Computed values

Li2ZnGa2O5 (Cmc21, No. 36)
functional: DFT-HSE06
calculated least direct gap: 4.09 eV
density: 4.54 g/cm³

FeAl(BO3)2 (R-3, No. 148), temperature: 300, grain: 20
functional: r2SCAN+U
remark: without scattering by spins
lattice thermal conductivity in its best direction at 300 K by the Boltzmann equation in r2SCAN+U: 22.09 W/(m K)
mean lattice thermal conductivity with one isotope of each element at 300 K by the Boltzmann equation in r2SCAN+U: 21.34 W/(m K)
lattice thermal conductivity along a at 300 K by the Boltzmann equation in r2SCAN+U: 22.09 W/(m K)
lattice thermal conductivity along b at 300 K by the Boltzmann equation in r2SCAN+U: 22.09 W/(m K)
lattice thermal conductivity along c at 300 K by the Boltzmann equation in r2SCAN+U: 19.00 W/(m K)

cubic ReO3(1 1 0) slab (Pm-3m, No. 221)
functional: DFT-r2SCAN
work function: 6.42 eV
lab value: ReO3 (Pm-3m): work function 6.75 eV (polycrystalline thin film)

PtSeS(0001) slab (P3m1, No. 156)
functional: r2SCAN+rVV10
surface energy: 0.23 J/m2

Ni3GaH (Pm-3m, No. 221)
functional: DFT-r2SCAN
shear modulus: 93 GPa
Young's modulus: 242 GPa

Ge2SiAs (R-3m, No. 166), temperature: 300
functional: HSE06+D3
remark: without scattering by electrons, k-mesh untested
lattice thermal conductivity in its best direction at 300 K by the Boltzmann equation in HSE06: 39.59 W/(m K)
mean lattice thermal conductivity with one isotope of each element at 300 K by the Boltzmann equation in HSE06: 34.42 W/(m K)
lattice thermal conductivity along a at 300 K by the Boltzmann equation in HSE06: 39.59 W/(m K)
lattice thermal conductivity along b at 300 K by the Boltzmann equation in HSE06: 39.59 W/(m K)
lattice thermal conductivity along c at 300 K by the Boltzmann equation in HSE06: 10.53 W/(m K)

NaVO3 (R3c, No. 161)
functional: DFT-r2SCAN
net moment: 0.00 μB/atom

ScAl3O6 (C2/m, No. 12)
functional: DFT-r2SCAN
shear modulus: 54 GPa
Young's modulus: 138 GPa

Hf2ZrO (Cc, No. 9)
functional: DFT-r2SCAN
energy of formation: -1.48 eV/atom

Sr2CdBi2 (Cmc21, No. 36)
functional: DFT-HSE06
calculated least direct gap: 0.46 eV

Ge2SeS (P21/m)
functional: optB86b-vdW
volume: 22.0 Å³/atom

Sr4Zn4Sn18Ge (I-43m, No. 217)
functional: DFT-r2SCAN
energy of formation: -0.23 eV/atom

YZr3Pt4Sn3Sb (P-43m, No. 215)
functional: DFT-r2SCAN
net moment: 0.00 μB/atom

almandine (Fe3Al2Si3O12)
functional: r2SCAN+U
shear modulus: 97 GPa
Young's modulus: 246 GPa
lab value: shear modulus 95.4 GPa (almandine), Young's modulus 241.8 GPa (almandine)

Cs2AuH2I (P4/mmm), (216) surface
functional: r2SCAN+rVV10
surface energy: 0.21 J/m2

Bi2Si2O7 (Fd-3m, No. 227)
functional: HSE06, of the electrons alone, at long wavelengths
birefringence: 0.000
refractive index: 2.233

Tl2Hg4GaCl9 (P-1, No. 2)
functional: HSEsol
volume: 32.3 Å³/atom

Cd4N2Se(1 2 3) slab (I-4, No. 82)
functional: DFT-r2SCAN
surface energy: 0.39 J/m2

In2GeTe3 (Imm2), (011) surface
functional: DFT-r2SCAN
surface energy: 0.21 J/m2

Bi2Sb (I4/mmm)
functional: r2SCAN+rVV10
density: 8.87 g/cm³
energy above competing phases: 45 meV/atom
cohesive energy: 2.57 eV/atom
states at Fermi level: 0.10 per eV per atom
lab value: Bi2Sb (R-3m): density 8.886 g/cm³ (287.15 K, specific gravity of Bi-Sb alloy)

KMgAlAs2 (P2/m, No. 10), temperature: 300
functional: DFT-r2SCAN
lattice thermal conductivity in its best direction at 300 K by the Boltzmann equation in r2SCAN: 6.92 W/(m K)
mean lattice thermal conductivity with one isotope of each element at 300 K by the Boltzmann equation in r2SCAN: 4.75 W/(m K)
share of the heat-carrying phonons' scattering that is by four-phonon collisions at 300 K by the Boltzmann equation in r2SCAN: 11.0 %
free path beyond which half of the heat is carried at 300 K by the Boltzmann equation in r2SCAN: 27.9 nm
lattice thermal conductivity along a at 300 K by the Boltzmann equation in r2SCAN: 5.16 W/(m K)
lattice thermal conductivity along b at 300 K by the Boltzmann equation in r2SCAN: 6.92 W/(m K)

Pb2FeOsO6(0001) slab (R3, No. 146)
functional: DFT-r2SCAN
remark: may be polar
surface energy: 0.80 J/m2

WSi2 (P63/mmc, No. 194)
functional: HSE06+D3
calculated band gap: 0.00 eV
lab value: WSi2 (hexagonal, P6222): band gap 0.4 eV (film, from temperature dependence of resistivity, resistivity versus temperature)

CuC5O2N2H3Br (Pmc21, No. 26), double counting: fixed, kelvin: 600, wavelength: 633
functional: r2SCAN+DMFT at 600 K with no U on the anions and a fixed double counting, paramagnetic, from the conductivity under 0.5 eV
plasma energy of the conductivity under 0.5 eV by DMFT: 1.63 eV